Calculated properties

[HSE06 on r²SCAN geometries] amorphous In-Zn-O with In:Zn = 1:5, Zn atom (with a share of the trapped electrons; neighbours O at 1.98, 2.00 and 2.18 Å; nearest metal Zn at 2.46 Å; 1.67 Å from the defect) at an O vacancy (charge 0; the missing O was bonded to 4 Zn; nearest metals Zn at 1.7 Å, Zn at 1.7 Å, Zn at 1.8 Å, Zn at 2.4 Å and Zn at 3.2 Å) (remark: such values missed their lab check; a learned potential made the glass): zinc-67 quadrupolar coupling C_Q = 20.1 MHz, quadrupole asymmetry parameter η = 0.49
[LAK on r²SCAN geometries] amorphous Ga-Zn-O with Ga:Zn = 5:1, Zn atom (bonded to 4 O; 3.67 Å from the defect) at interstitial H (charge -1; as H on metal; nearest metals Ga at 1.6 Å, Zn at 1.9 Å, Ga at 3.0 Å, Ga at 3.2 Å and Ga at 3.2 Å) (remark: such values missed their lab check; a learned potential made the glass; usually not the lowest form at this charge): zinc-67 quadrupolar coupling C_Q = 34.3 MHz
[HSE06 on r²SCAN geometries] amorphous In-Zn-O with In:Zn = 2:1, Zn atom (bonded to 4 O; 3.88 Å from the defect) at interstitial H (charge -1; as H on metal; nearest metals In at 1.9 Å, In at 2.0 Å, In at 2.2 Å, In at 3.0 Å and Zn at 3.3 Å) (remark: such values missed their lab check; a learned potential made the glass; usually not the lowest form at this charge; includes a lasting rearrangement of the glass): zinc-67 quadrupolar coupling C_Q = 32.7 MHz
[LAK on r²SCAN geometries] a-In–Ga–Zn–O with cation ratio In:Ga:Zn = 1:1:2, Zn atom (bonded to 5 O; 3.20 Å from the defect) at an O vacancy with one H 2.2 Å away (charge -1; as H on metal; the missing O was bonded to 2 Ga and 1 Zn; the metals nearest to the vacant site are Ga at 1.6 Å, Zn at 1.7 Å, Ga at 2.7 Å, Zn at 3.1 Å and Zn at 3.2 Å) (remark: such values missed their lab check; a learned potential made the glass; metals trap two of the electrons, and in HSE06 such forms are almost never as stable as charge +1; includes a lasting rearrangement of the glass; the sign means little, as η is near 1): zinc-67 quadrupolar coupling C_Q = -30.4 MHz
[r2SCAN meta-GGA] amorphous In-Zn-O with In:Zn = 1:3, Zn atom (bonded to 4 O at 1.88 to 1.96 Å), defect-free, quenched sample 6 (remark: such values missed their lab check; a learned potential made the glass; the sign means little, as η is near 1): zinc-67 quadrupolar coupling C_Q = -14.6 MHz, quadrupole asymmetry parameter η = 0.93
[HSE06 on r²SCAN geometries] a-In–Ga–Zn–O with cation ratio In:Ga:Zn = 2:1:3, Zn atom (bonded to 4 O; 3.38 Å from the defect) at interstitial H (charge -1; as a hydroxyl; nearest metals Ga at 2.3 Å, Zn at 2.6 Å, Ga at 2.6 Å, In at 2.8 Å and In at 2.8 Å) (remark: such values missed their lab check; a learned potential made the glass; metals trap two of the electrons, and in HSE06 such forms are almost never as stable as charge +1; includes a lasting rearrangement of the glass): zinc-67 quadrupolar coupling C_Q = 20.4 MHz
[HSE06 on r²SCAN geometries] amorphous Ga-Zn-O with Ga:Zn = 1:5, Zn atom (bonded to 4 O; 3.24 Å from the defect) at interstitial H (charge +1; as a hydroxyl; nearest metals Zn at 2.4 Å, Zn at 2.6 Å, Zn at 3.1 Å, Ga at 3.1 Å and Zn at 3.1 Å) (remark: such values missed their lab check; a learned potential made the glass): zinc-67 quadrupolar coupling C_Q = 9.2 MHz
[HSE06 on r²SCAN geometries] a-In–Ga–Zn–O with cation ratio In:Ga:Zn = 1:3:6, Zn atom (bonded to 4 O; 3.86 Å from the defect) at an O vacancy with one H 3.6 Å away (charge -1; as H on metal; the missing O was bonded to 4 Zn; the metals nearest to the vacant site are Zn at 1.6 Å, In at 1.6 Å, Zn at 1.9 Å, Zn at 3.3 Å and Zn at 3.5 Å) (remark: such values missed their lab check; a learned potential made the glass; metals trap two of the electrons, and in HSE06 such forms are almost never as stable as charge +1): zinc-67 quadrupolar coupling C_Q = 27.1 MHz
[HSE06 on r²SCAN geometries] amorphous In-Ga-Zn oxide (In:Ga:Zn = 3:2:1), Zn atom (bonded to 4 O; 3.39 Å from the defect) at interstitial H (charge -1; as H on metal; nearest metals In at 1.8 Å, Ga at 2.0 Å, Zn at 2.0 Å, Ga at 2.8 Å and Ga at 3.1 Å) (remark: such values missed their lab check; a learned potential made the glass; usually not the lowest form at this charge): zinc-67 quadrupolar coupling C_Q = 33.4 MHz
[LAK on r²SCAN geometries] a-In–Ga–Zn–O with cation ratio In:Ga:Zn = 1:2:1, Zn atom (bonded to 4 O; 2.80 Å from the defect) at an O vacancy (charge +2; the missing O was bonded to 1 In and 2 Ga; nearest metals In at 2.4 Å, Ga at 2.4 Å, Zn at 2.7 Å, Zn at 2.8 Å and Zn at 3.0 Å) (remark: such values missed their lab check; a learned potential made the glass): zinc-67 quadrupolar coupling C_Q = -15.5 MHz
[HSE06 on r²SCAN geometries] amorphous Ga-Zn oxide (Ga:Zn = 1:1), Zn atom (bonded to 4 O; 2.93 Å from the defect) at an O vacancy holding one H (charge -1; as H on metal; the missing O was bonded to 2 Ga and 1 Zn; nearest metals Ga at 1.2 Å, Ga at 1.7 Å, Zn at 2.7 Å, Ga at 3.5 Å and Zn at 3.6 Å) (remark: such values missed their lab check; a learned potential made the glass; metals trap two of the electrons): zinc-67 quadrupolar coupling C_Q = 18.6 MHz
[LAK on r²SCAN geometries] amorphous Ga-Zn-O with Ga:Zn = 1:2, Zn atom (neighbours O at 1.86, 1.91 and 1.94 Å; nearest metal Zn at 2.76 Å; 2.15 Å from the defect) at an O vacancy (charge +2; the missing O was bonded to 3 Zn; nearest metals Zn at 2.1 Å, Zn at 2.7 Å, Zn at 2.7 Å, Ga at 3.2 Å and Zn at 3.3 Å) (remark: such values missed their lab check; a learned potential made the glass; includes a lasting rearrangement of the glass): zinc-67 quadrupolar coupling C_Q = 52.1 MHz, quadrupole asymmetry parameter η = 0.30
[HSE06 on r²SCAN geometries] amorphous InGaZnO4 (cooled at 3 K/ps), Zn atom (bonded to 4 O; 3.83 Å from the defect) at an O vacancy (charge +2; the missing O was bonded to 3 Ga; nearest metals Ga at 1.6 Å, Ga at 2.1 Å, Ga at 2.7 Å, Ga at 2.7 Å and In at 3.2 Å) (remark: such values missed their lab check; a learned potential made the glass; includes a lasting rearrangement of the glass): zinc-67 quadrupolar coupling C_Q = 15.5 MHz
[HSE06 on r²SCAN geometries] a-In–Ga–Zn–O with cation ratio In:Ga:Zn = 3:1:1, Zn atom (with a share of the trapped electrons; neighbours O at 1.97, 2.00 and 2.04 Å; nearest metal In at 2.56 Å; 4.96 Å from the defect) at interstitial H (charge -1; as a hydroxyl; nearest metals Zn at 2.6 Å, In at 2.9 Å, In at 2.9 Å, Ga at 3.0 Å and In at 3.1 Å) (remark: such values missed their lab check; a learned potential made the glass; it may ionize in a larger cell; metals trap two of the electrons, and in HSE06 such forms are almost never as stable as charge +1; the sign means little, as η is near 1): zinc-67 quadrupolar coupling C_Q = -10.7 MHz, quadrupole asymmetry parameter η = 0.95
[HSE06 on r²SCAN geometries] amorphous In-Zn-O with In:Zn = 1:2, Zn atom (bonded to 4 O; 2.37 Å from the defect) at interstitial H (charge -1; as H on metal; nearest metals Zn at 1.6 Å, In at 1.8 Å, Zn at 2.4 Å, Zn at 2.9 Å and Zn at 3.1 Å) (remark: such values missed their lab check; a learned potential made the glass; usually not the lowest form at this charge): zinc-67 quadrupolar coupling C_Q = 16.8 MHz
[LAK on r²SCAN geometries] a-In–Ga–Zn–O with cation ratio In:Ga:Zn = 1:1:4, Zn atom (bonded to 3 O and 1 H; to 4 O without the defect; 1.81 Å from the defect) (the higher in coupling of 2 such) at an O vacancy holding one H (charge +1; as H on metal; the missing O was bonded to 1 In and 3 Zn; nearest metals Zn at 1.8 Å, Zn at 1.8 Å, Zn at 2.0 Å, In at 2.4 Å and Ga at 3.6 Å) (remark: such values missed their lab check; a learned potential made the glass): zinc-67 quadrupolar coupling C_Q = -31.7 MHz